BiSb3S6 (P21/m) by PET-OMat-S (machine-learned potential) → bulk modulus 22 GPa
tetragonal CsSrSb (P4/nmm, No. 129) by HSE06 → bulk modulus 16 GPa